Calculated properties

bixbyite In₂O₃, Se substitutional on O, total magnetic moment 1 μB for q = +3 and 0 μB for q = +2, metastable configuration at q = +2
functional: HISS
remark: it has rearranged away from the named sites; one charge is never the lowest (negative U); such values missed their lab check
emission linewidth at 0 K for electron capture by the +3 charge state: 0.47 eV